When interstitial F next to interstitial H in wurtzite GaN (P63mc) is calculated with hybrid DFT (HSE06) (remark: F_i–H_i can rearrange into a lower defect; shallow levels aren't counted), the min. stable charge state is 0 e.

We ran r²SCAN+rVV10 on a (1 0 0)-oriented surface of La3GaO (Pm-3m, #221) (La2O termination above LaGa) and found that its WF is 2.8 eV.